First-principles data

Compound; System; Functional; Quadrupole coupling eQVzz/h of ⁶⁹Ga [MHz]; Net spin on the atom (in its Voronoi cell) [electrons]
gallium mononitride; manganese-hydrogen pair (Mn_Ga–H_i), charge +1, spin 2, about Cs symmetry, nucleus: Ga with 4 N at 1.94 to 2.02 Å, 4.45 Å from the atom with the most spin; DD-PBE0 on HSE06 geometries; 18.4; 0.015